Within r2SCAN+rVV10, P4/nmm LaOF(001) on monolayer MoS2 (remark: this method missed its lab check) is found to have a film ε$_{∞}$,zz (z along the surface normal) of 3.15. Within r2SCAN+rVV10, a SiO$_{2}$/Si(100) junction, rough model (remark: not checked against measurements) is found to have a film ε$_{∞}$,zz (z along the surface normal) of 2.13. Within r2SCAN+rVV10, a MgF$_{2}$(101)/Ru(0001) junction (remark: this method missed its lab check) is found to have a film ε$_{∞}$,zz (z along the surface normal) of 1.98. a SiC$_{2}$N$_{4}$(100) (distorted by relaxation)/WSi$_{2}$(001) junction was studied in r2SCAN+rVV10 (remark: this method missed its lab check), where its film ε$_{∞}$,zz (z along the surface normal) equals 2.40. Within r2SCAN+rVV10, a c-BN(110)/RuO$_{2}$(100) junction (remark: this method missed its lab check) is found to have a film ε$_{∞}$,zz (z along the surface normal) of 4.50. Within r2SCAN+rVV10, a ferroelectric orthorhombic ZrO$_{2}$(100)/Nb(100) junction (remark: this method missed its lab check) is found to have a film ε$_{∞}$,zz (z along the surface normal) of 4.90. a LaOCl(001)/Fe(100) junction was studied in r2SCAN+rVV10 (remark: this method missed its lab check), where its film ε$_{∞}$,zz (z along the surface normal) equals 3.95. a tetragonal ZrO$_{2}$(001)/Ru(10$\bar{1}$1) junction was studied in r2SCAN+rVV10 (remark: this method missed its lab check), where its film ε$_{∞}$,zz (z along the surface normal) equals 4.69. a cubic HfO$_{2}$(110) (distorted by relaxation)/tetragonal MoO$_{2}$(100) junction was studied in r2SCAN+rVV10 (remark: this method missed its lab check), where its film ε$_{∞}$,zz (z along the surface normal) equals 4.93. P42/nmc HfO2(101) on monolayer MoTe2 was studied in r2SCAN+rVV10 (remark: this method missed its lab check), where its film ε$_{∞}$,zz (z along the surface normal) equals 4.77. Within r2SCAN+rVV10, a c-BN(110)/CoSi$_{2}$(110) junction (remark: this method missed its lab check) is found to have a film ε$_{∞}$,zz (z along the surface normal) of 4.48. Within r2SCAN+rVV10, a hexagonal BN(0001)/bcc W(111) junction (remark: this method missed its lab check) is found to have a film ε$_{∞}$,zz (z along the surface normal) of 2.73. a ZrSiO$_{4}$(110)/cubic TaN(100) junction was studied in r2SCAN+rVV10 (remark: this method missed its lab check), where its film ε$_{∞}$,zz (z along the surface normal) equals 3.83. a HfSiO$_{4}$(110)/δ-NbN(100) junction was studied in r2SCAN+rVV10 (remark: this method missed its lab check), where its film ε$_{∞}$,zz (z along the surface normal) equals 3.67. Within r2SCAN+rVV10, an YOF(0001)/Cu(111) junction (remark: this method missed its lab check) is found to have a film ε$_{∞}$,zz (z along the surface normal) of 3.11. a hexagonal BN(0001)/Au(111) junction was studied in r2SCAN+rVV10 (remark: this method missed its lab check), where its film ε$_{∞}$,zz (z along the surface normal) equals 2.73.